Simulation summary

compound & method & remark & result \\
\hline
Hf substituting for one Rh atom at a depth of 3.7 Å in Rh(100) & RPBE on rescaled rev-vdW-DF2 geometries & the same calculation in rev-vdW-DF2 missed its lab check on pure metals & substitution energy (Hf taken from solid Hf, Rh returned to solid Rh) -2.25 eV \\
gold grain-boundary diffusion along the CSL Σ5 (210)[001] symmetric tilt boundary in face-centred cubic copper & r²SCAN & this method missed its lab check & activation energy including any defect formation (along [001]) 1.30 eV; activation energy including any defect formation (along [1-20]) 1.30 eV; activation energy in the easiest direction minus the bulk's -0.50 eV; activation energy in the easiest direction minus the bulk's, plus the segregation energy -1.11 eV \\